Computed values

gas-phase formation of SiCl3OCH(CH3)2 and H2 from SiHCl3 and CH3CH(CH3)OH by protonolysis by transition-state theory with Eckart tunneling on ωB97M-V//ωB97X-D3(BJ) (remark: this method missed its lab check on rates) → common logarithm of the high-pressure limiting rate coefficient in cm³ molecule⁻¹ s⁻¹ at 100 °C -30.1, common logarithm of the high-pressure limiting rate coefficient in cm³ molecule⁻¹ s⁻¹ at 200 °C -27.2, common logarithm of the high-pressure limiting rate coefficient in cm³ molecule⁻¹ s⁻¹ at 300 °C -25.2, common logarithm of the high-pressure limiting rate coefficient in cm³ molecule⁻¹ s⁻¹ at 400 °C -23.7
the gas-phase reaction HfCpCl3 + cyclo[OSiH2OSiH2OSiH2] → Hf(OSiH2OSiH2OSiH2Cl)CpCl2, second reactant: a molecular model of a siloxane ring of three Si; surface modeled: silica by transition-state theory with Eckart tunneling on PW6B95-D3(BJ)//ωB97X-D3(BJ) (remark: not checked against measurements) → common logarithm of the high-pressure limiting rate coefficient in cm³ molecule⁻¹ s⁻¹ at 100 °C -23.2, common logarithm of the high-pressure limiting rate coefficient in cm³ molecule⁻¹ s⁻¹ at 200 °C -21.8, common logarithm of the high-pressure limiting rate coefficient in cm³ molecule⁻¹ s⁻¹ at 300 °C -20.8, common logarithm of the high-pressure limiting rate coefficient in cm³ molecule⁻¹ s⁻¹ at 400 °C -20.0
gas-phase formation of SiCl(CH3)3 and CH4 from Si(CH3)4 and HCl by protonolysis by transition-state theory with Eckart tunneling on PBE0-D3(BJ)//ωB97X-D3(BJ) (remark: the same calculation in ωB97M-V missed its lab check on rates) → common logarithm of the high-pressure limiting rate coefficient in cm³ molecule⁻¹ s⁻¹ at 100 °C -32.6, common logarithm of the high-pressure limiting rate coefficient in cm³ molecule⁻¹ s⁻¹ at 200 °C -28.3, common logarithm of the high-pressure limiting rate coefficient in cm³ molecule⁻¹ s⁻¹ at 300 °C -25.6, common logarithm of the high-pressure limiting rate coefficient in cm³ molecule⁻¹ s⁻¹ at 400 °C -23.6
the gas-phase reaction MoO2Br2 + HOSiH2OSiH2OH → MoO(OSiH2OSiH2OH)(OH)Br2, path: proton relay through the neighboring OH; second reactant: a molecular model of a pair of neighbouring silanols; surface modeled: silica by transition-state theory with Eckart tunneling on PW6B95-D3(BJ)//ωB97X-D3(BJ) (remark: not checked against measurements; the direct proton transfer may be lower) → common logarithm of the high-pressure limiting rate coefficient in cm³ molecule⁻¹ s⁻¹ at 100 °C -23.6, common logarithm of the high-pressure limiting rate coefficient in cm³ molecule⁻¹ s⁻¹ at 200 °C -22.3, common logarithm of the high-pressure limiting rate coefficient in cm³ molecule⁻¹ s⁻¹ at 300 °C -21.4, common logarithm of the high-pressure limiting rate coefficient in cm³ molecule⁻¹ s⁻¹ at 400 °C -20.8
gas-phase ligand exchange between SnCl4 and Al(CH3)3 to form Sn(CH3)Cl3 and Al(CH3)2Cl by transition-state theory with Eckart tunneling on ωB97M-V//ωB97X-D3(BJ) (remark: not checked against measurements; overstated, as the saddle lies below the reactants) → common logarithm of the high-pressure limiting rate coefficient in cm³ molecule⁻¹ s⁻¹ at 100 °C -14.4, common logarithm of the high-pressure limiting rate coefficient in cm³ molecule⁻¹ s⁻¹ at 200 °C -14.4, common logarithm of the high-pressure limiting rate coefficient in cm³ molecule⁻¹ s⁻¹ at 300 °C -14.4, common logarithm of the high-pressure limiting rate coefficient in cm³ molecule⁻¹ s⁻¹ at 400 °C -14.4
gas-phase reaction HfCpCl3 + Si(OH)(NH2)3 → Hf(OSi(NH2)3)Cl3 + CpH, second reactant: a molecular model of a silanol on nitride; surface modeled: silicon nitride by transition-state theory with Eckart tunneling on PW6B95-D3(BJ)//ωB97X-D3(BJ) (remark: not checked against measurements; another of the model's groups binds in the highest saddle, which may lie too low) → common logarithm of the high-pressure limiting rate coefficient in cm³ molecule⁻¹ s⁻¹ at 100 °C -20.1, common logarithm of the high-pressure limiting rate coefficient in cm³ molecule⁻¹ s⁻¹ at 200 °C -19.6, common logarithm of the high-pressure limiting rate coefficient in cm³ molecule⁻¹ s⁻¹ at 300 °C -19.2, common logarithm of the high-pressure limiting rate coefficient in cm³ molecule⁻¹ s⁻¹ at 400 °C -18.9
gas-phase abstraction reaction of ZrF4 with SiH3 to give ZrF3 and SiH3F by transition-state theory with Eckart tunneling on r2SCAN-D4//ωB97X-D3(BJ) (remark: not checked against measurements) → common logarithm of the high-pressure limiting rate coefficient in cm³ molecule⁻¹ s⁻¹ at 100 °C -17.2, common logarithm of the high-pressure limiting rate coefficient in cm³ molecule⁻¹ s⁻¹ at 200 °C -16.2, common logarithm of the high-pressure limiting rate coefficient in cm³ molecule⁻¹ s⁻¹ at 300 °C -15.6, common logarithm of the high-pressure limiting rate coefficient in cm³ molecule⁻¹ s⁻¹ at 400 °C -15.1